Computed values

Measurements on SiO2 (amorphous) find a refractive index of 1.46 (infrared). Measurements on SiO2 (phase not stated) find an electronic permittivity of 2.3 (from n squared). Within PBEsol, SiO2 (silicon(IV) oxide) in Ama2, #40 is found to have a lowest optical phonon at the zone centre (negative if imaginary) of 36.28 cm⁻¹, a mean electronic relative permittivity of 2.204 and a long-wavelength refractive index (mean over directions) of 1.485.

AlB3As4 in Imm2 was studied in PBE+D3(BJ), where its volume equals 19 Å³/atom.